Calculated properties

rock-salt MgO, La replacing Mg by r2SCAN meta-GGA => unpaired electrons (charge +1) 0.0, unpaired electrons (charge 0) 1
alpha-Al2O3, Hf replacing Al by r2SCAN meta-GGA (remark: the spin is unsure) => unpaired electrons (charge +1) 0.0, unpaired electrons (charge 0) 1, unpaired electrons (charge -1) 0.0, unpaired electrons (charge -2) 1, local moment on the Hf atom (charge 0, in its PAW sphere) 0.62 μB, local moment on the Hf atom (charge -2, in its PAW sphere) 0.52 μB
tetragonal BaTiO3 (P4mm), Mo on Ba's site by r2SCAN meta-GGA (remark: the perfect host is probably unstable at 0 K; the spin is unsure) => unpaired electrons (charge +4) 0.0, unpaired electrons (charge +3) 1, unpaired electrons (charge +2) 2, local moment on the Mo atom (charge +3, in its PAW sphere) 0.86 μB, local moment on the Mo atom (charge +2, in its PAW sphere) 1.68 μB
zircon-type ZrSiO4, Al replacing Zr by r2SCAN meta-GGA => unpaired electrons (charge +1) 0.0, unpaired electrons (charge 0) 1, unpaired electrons (charge -1) 0.0
Al7BN8 (Cm), Ta replacing B, atomically ordered alloy by r2SCAN meta-GGA (remark: the spin is unsure) => unpaired electrons (charge +2) 0.0, unpaired electrons (charge +1) 1, unpaired electrons (charge 0) 2, unpaired electrons (charge -1) 3, local moment on the Ta atom (charge +1, in its PAW sphere) 0.63 μB, local moment on the Ta atom (charge 0, in its PAW sphere) 1.21 μB
zinc-blende BP, interstitial As atom by r2SCAN meta-GGA (remark: the spin is unsure; a lower state may be missing) => unpaired electrons (charge +1) 0.0, unpaired electrons (charge 0) 1, unpaired electrons (charge -1) 0.0, local moment on the As atom (charge 0, in its PAW sphere) 0.08 μB
HfZrO4 (P21), As on O's site, an ordered alloy, on the 2a site with 2 Zr + 1 Hf + 1 O neighbours at a mean 2.21 Å by r2SCAN meta-GGA => unpaired electrons (charge +7) 0.0, unpaired electrons (charge +5) 0.0, unpaired electrons (charge +3) 0.0, unpaired electrons (charge +1) 0.0, unpaired electrons (charge 0) 1, unpaired electrons (charge -1) 0.0
cristobalite-like GeSe2 (I-42d), B replacing Ge by r2SCAN+rVV10 => unpaired electrons (charge +1) 0.0, unpaired electrons (charge 0) 1, unpaired electrons (charge -1) 0.0
zircon-type HfSiO4, Ge replacing Hf by r2SCAN meta-GGA => unpaired electrons (charge +1) 1, unpaired electrons (charge 0) 0.0, unpaired electrons (charge -2) 0.0
wurtzite BeO (P63mc), Y replacing Be by r2SCAN meta-GGA => unpaired electrons (charge +1) 0.0, unpaired electrons (charge 0) 1, unpaired electrons (charge -1) 0.0, unpaired electrons (charge -2) 1, unpaired electrons (charge -3) 0.0, local moment on the Y atom (charge 0, in its PAW sphere) 0.62 μB
hexagonal GeO2, Hf replacing Ge by r2SCAN meta-GGA => unpaired electrons (charge +3) 1, unpaired electrons (charge +2) 0.0, unpaired electrons (charge +1) 1, unpaired electrons (charge 0) 0.0
cubic AlSb, Ru replacing Al by r2SCAN+rVV10 (remark: the spin is unsure) => unpaired electrons (charge +1) 0.0, unpaired electrons (charge 0) 1, local moment on the Ru atom (charge 0, in its PAW sphere) 0.62 μB
cubic BAs (F-43m), interstitial Fe by r2SCAN meta-GGA (remark: a lower state may be missing) => unpaired electrons (charge +1) 3, unpaired electrons (charge 0) 2, local moment on the Fe atom (charge +1, in its PAW sphere) 2.32 μB, local moment on the Fe atom (charge 0, in its PAW sphere) 1.82 μB
macedonite (PbTiO3), interstitial Si atom by r2SCAN meta-GGA (remark: a lower state may be missing) => unpaired electrons (charge +4) 0.0, unpaired electrons (charge +3) 1
ferroelectric LiTaO3, interstitial Ti atom by r2SCAN meta-GGA (remark: the spin is unsure; a lower state may be missing; the guest may have taken a host atom's site) => unpaired electrons (charge +4) 0.0, unpaired electrons (charge +3) 1, unpaired electrons (charge +1) 1, unpaired electrons (charge 0) 0.0, local moment on the Ti atom (charge +3, in its PAW sphere) 0.75 μB, local moment on the Ti atom (charge +1, in its PAW sphere) 0.72 μB
α-quartz SiO2 (P3221), B replacing O by r2SCAN meta-GGA (remark: the spin is unsure) => unpaired electrons (charge +3) 0.0, unpaired electrons (charge 0) 1, unpaired electrons (charge -1) 2, unpaired electrons (charge -2) 1